First-principles data

We ran DD-PBE0 on HSE06 geometries on the (Zn$_{\mathrm{Si}}$ + Zn$_{\mathrm{Si}}$) complex in diamond cubic elemental silicon (charge -1, spin 1/2, about C2h symmetry, nucleus: Si with 3 Si at 2.33 to 2.36 Å and 1 Zn at 2.38 Å, with the most spin, mean of 4 alike) (remark: probably depends on the cell's size) and found that its net spin on the atom (in its Voronoi cell) is 0.083 electrons.